DFT results

Formula & Space group & Theory & Result \\
\hline
AgGa$_4$Al$_7$ & P-3m1 & r²SCAN & Al 3p orbital occupancy per atom 2.0; band center ε_3p − E$_F$ of occupied Al states -4.60 eV \\
Ni6Ir2Ge & P-1 & r²SCAN & d$_{NN}$(Ni–Ge) 2.44 Å; d$_{NN}$(Ni–Ni) 2.45 Å; d$_{NN}$(Ni–Ir) 2.49 Å; d$_{NN}$(Ir–Ge) 2.52 Å \\
LaMgZn$_2$Al & I-4m2 & r²SCAN & La-5d N(E$_F$) per eV per La atom 1.28; La-4f N(E$_F$) per eV per La atom 0.076; Zn-3d N(E$_F$) per eV per Zn atom 0.014; Al-3p N(E$_F$) per eV per Al atom 0.34 \\
C$_4$H$_8$N$_2$O$_4$ & Pbca & r2SCAN+SOC & magnitude of the valence-band spin splitting 0.00 meV; k-linear spin-splitting coefficient of the valence band 0.00 eV Å; CB spin splitting 0.00 meV; conduction-band spin-splitting constant α 0.00 eV Å \\
RbMn$_3$FeO$_8$ & Cm & r2SCAN+U & valence-band separation E$_{v1}$ − E$_{v2}$ within the VBM spin channel 0.17 eV \\
LiAg$_5$Br$_6$ & P3m1 & r2SCAN+SOC & r2SCAN E$_g$ w/ SOC 1.39 eV \\
C$_{16}$H$_{20}$N$_6$O$_8$Zn & P-1 & r2SCAN+rVV10 & hole mass m$_h$ at 3 degrees from [10−1] 11 m_e; effective hole mass along a direction 9 degrees from the crystallographic b axis 36 m_e \\
Mn$_5$V$_4$O$_{12}$ & C2/c & r2SCAN+U & onset of opposite-spin states below the top of the valence band 0.05 eV; energy of the other spin channel's band edge above the conduction band minimum 0.62 eV \\
MnNi$_3$Al$_4$ & Pmmm & r²SCAN & Mn-3d N(E$_F$) per eV per Mn atom 0.79; Ni-3d N(E$_F$) per eV per Ni atom 0.43; Al-3p N(E$_F$) per eV per Al atom 0.21 \\
C$_{26}$H$_{22}$N$_4$O$_4$ & P-1 & r2SCAN+rVV10 & d$_{NN}$(H–O) 1.02 Å; d$_{NN}$(C–H) 1.08 Å; d$_{NN}$(C–O) 1.22 Å; d$_{NN}$(C–N) 1.29 Å; d$_{NN}$(C–C) 1.38 Å \\
Ba$_3$Mg$_7$In$_2$ & P2/m & r²SCAN & unscreened free-electron (Drude) plasma energy 3.21 eV; minimum principal-axis bare plasma energy ħω_p,min 2.27 eV; lowest plasmon frequency 9.20 eV; quasi-static Q$_{LSPR}$ (−ε$_1$/ε$_2$) at 633 nm 0.38; α$_s$ (opaque sample) 38 %; visible light transmission (VLT) through a 10 nm film 31 % \\
Sr$_2$RhIr$_3$Sn$_4$ & P-4m2 & r²SCAN & D(E$_F$) with spin-orbit interaction 0.47 per eV per atom \\
Y$_4$CuAl$_{12}$ & Im-3m & r²SCAN & elastic constant C$_{11}$ 166 GPa; elastic constant C$_{12}$ 42.1 GPa; elastic constant C$_{44}$ 61.1 GPa \\
TiNbZn$_6$ & P4/mmm & r²SCAN & ⟨V$_{Bader}$⟩(Ti) 11.2 Å³; ⟨V$_{Bader}$⟩(Nb) 15.6 Å³; ⟨V$_{Bader}$⟩(Zn) 15.2 Å³ \\
Cs$_4$PaNp$_3$S$_{12}$ & Im-3m & r2SCAN+rVV10 & magnetic moment 0.30 Bohr magnetons per atom \\
Sr$_{13}$Mg$_2$ & P-1 & r²SCAN & plasma frequency ω$_p$ 1.27 eV; RMS Fermi velocity 1.94 ×10⁵ m/s; ρ·λ 67.5 ×10⁻¹⁶ Ω m²; minimum plasma energy ħω_p 1.11 eV; highest plasma frequency ω$_p$ in any direction 1.46 eV; ρ × λ (best axis) 54.1 ×10⁻¹⁶ Ω m² \\
Sc6GaBi2 & P-62m & r²SCAN & mean imaginary dielectric constant ε₂ due to interband transitions at wavelengths of 800 to 2500 nm 19 \\
Sr$_5$YZn$_6$ & Cmmm & r²SCAN & bulk modulus B$_0$ 32 GPa \\
Ba4Zn6F19 & I23 & r²SCAN & ΔH$_f$ -3.16 eV per atom \\
TiAgB & R3m & r²SCAN & CIELAB lightness L* 78; a* (CIELAB colour) -2; CIELAB b* (+ yellow, − blue) 15; metric chroma C*$_{ab}$ 15 \\
La$_4$Ir$_2$Au & R-3m & r2SCAN+rVV10 & bulk modulus B$_0$ 38 GPa \\
titanium oxyfluoride (TiOF$_2$) & C222$_1$ & r2SCAN+rVV10 & ⟨V$_{Bader}$⟩(Ti) 6.9 Å³; ⟨V$_{Bader}$⟩(O) 14.7 Å³; ⟨V$_{Bader}$⟩(F) 13.4 Å³ \\
Mn$_{17}$Si$_2$C$_4$ & P2$_1$/m & r²SCAN & bulk modulus B$_0$ 116 GPa \\
Ca$_3$AgAu$_6$Ge$_4$ & Imm2 & r²SCAN & d$_{NN}$(Au–Ge) 2.54 Å; d$_{NN}$(Ge–Ge) 2.60 Å; d$_{NN}$(Au–Au) 2.80 Å; d$_{NN}$(Ag–Ge) 2.82 Å; d$_{NN}$(Ca–Au) 3.07 Å; d$_{NN}$(Ca–Ge) 3.12 Å \\
MgHf$_4$Zn & P4/mmm & r²SCAN & imaginary part of the dielectric constant due to interband transitions at 3 eV 19; imaginary part of the dielectric constant due to interband transitions at 5 eV 6.4 \\
Cs3Ac2PaTe6 & C2/m & r2SCAN+rVV10 & D(E$_F$) with spin-orbit interaction 0.56 per eV per atom \\
Ta$_5$Mo$_4$Cr & P4/mmm & r²SCAN & relative change in magnetic moment per unit volumetric strain, (dM/M)/(dV/V) 9.60; modulus of hydrostatic compression 218 GPa \\
SrY$_3$Pt$_8$ & P3m1 & r²SCAN & ⟨V$_{Bader}$⟩(Sr) 16.1 Å³; ⟨V$_{Bader}$⟩(Y) 14.9 Å³; ⟨V$_{Bader}$⟩(Pt) 21.0 Å³ \\
SrGa$_2$P$_2$ & R-3m & r²SCAN & DOS effective mass m$_d$* of the conduction band 1.3 m_e; effective DOS N$_c$ (T = 300 K) 3.8e+19 per cm³; splitting between the lowest and second-lowest conduction bands 0.73 eV; effective mass of holes 0.17 m_e; hole density-of-states effective mass 0.20 m_e; effective density of states at the valence band edge at 300 K 2.3e+18 per cm³ \\
Sc$_3$TeSe$_2$ & Immm & r²SCAN & Sc-3d N(E$_F$) per eV per Sc atom 1.12; Te-5s N(E$_F$) per eV per Te atom 0.012; Te-5p N(E$_F$) per eV per Te atom 0.076; Se-4p N(E$_F$) per eV per Se atom 0.061 \\
Y$_3$Mg$_9$Rh$_2$ & Immm & r²SCAN & Y 4d orbital occupancy per atom 2.5; band center ε_4d − E$_F$ of occupied Y states -1.54 eV; Rh 4d orbital occupancy per atom 8.8; band center ε_4d − E$_F$ of occupied Rh states -2.29 eV \\
NiAu$_7$Zn$_4$ & P-1 & r²SCAN & average net Bader charge per Ni atom 0.18 e; average net Bader charge per Au atom -0.38 e; average net Bader charge per Zn atom 0.63 e \\